DFT results

Q: What does DFT-PBEsol give for Ru2Ni [Pnma] (with the lattice vectors of Co2Ni)?
A: The N(E) within ~0.4 eV of E_F is 0.896 states/eV per atom.